Simulation summary

r2SCAN meta-GGA predicts that BaNiVS3 (No. 63) (NM calculation) has a mass per unit volume of 5.03 g/cm3, an atomisation energy per atom of 4.63 eV/atom and a D(EF) of 0.994 per eV per atom.
r2SCAN meta-GGA gives FeCo2Ni2Al3 (No. 69) a mass per unit volume of 6.63 g/cm3, an atomisation energy per atom of 4.78 eV/atom and a D(EF) of 0.316 per eV per atom.
HSE06 hybrid DFT predicts that LuYTaVO8 (No. 5) has a computed energy gap of 4.21 eV.
HSE06 hybrid DFT predicts that NaLiTcO4 (Imma) has a computed direct band gap of 1.39 eV.
r2SCAN meta-GGA gives Mn5Fe4Al3 (No. 12) a ΔHf of -0.11 eV/atom.
r2SCAN meta-GGA gives W3IrB3 (No. 63) a ΔHf of -0.32 eV/atom.
r2SCAN meta-GGA predicts that RaFe2S4 (I422) has a mass per unit volume of 4.25 g/cm3 and an atomisation energy per atom of 4.38 eV/atom.
r2SCAN+U+rVV10 gives spinel CoCr2O4 an energy lowering from the most stable collinear to a spiral spin structure of 0.0 meV per magnetic atom, a spin-spiral rotation angle per unit length of 0 ° per nm, a spin-spiral turn angle between the closest neighbors that turn, measured from collinear alignment of 0.00 ° and a proportion of the spin-twist energy penalty cancelled by competing interactions of 40 %.
r2SCAN meta-GGA gives RbPdH (No. 63) a mass per unit volume of 4.40 g/cm3 and an atomisation energy per atom of 2.65 eV/atom.
r2SCAN+rVV10 gives AgBiCdO4 (No. 10) a volume of 17.3 Å3/atom.
HSE06 hybrid DFT predicts that La2TaSbO8 (No. 8) has a total magnetic moment per atom of 0.00 Bohr magnetons per atom.
r2SCAN meta-GGA gives LiYb2ZnSn2 (No. 187) a largest atomic magnetic moment of 0.24 μ_B, a Js of 0.00 T, a spin polarization ratio at the Fermi energy (absolute value) of 0.0 % and a lowest energy among non-FM spin configurations, referenced to FM of -1.1 meV per magnetic atom.